DFT results

scalar-relativistic LDA predicts that an isolated pair of neutral Y and La atoms (lowest electronic state found, head-on collision, by centre-of-mass energy) (remark: not checked against measurements) has a classical turning point at 1000 eV of 0.703 angstrom and a classical turning point at 3000 eV of 0.503 angstrom.
scalar-relativistic MP2 predicts that the F + Zn system (two neutral atoms in free space) (energies in the center-of-mass system, collision at zero impact parameter, lowest state found) (remark: not checked against measurements) has a classical turning point at 1000 eV of 0.4032 angstrom and a classical turning point at 3000 eV of 0.2608 angstrom.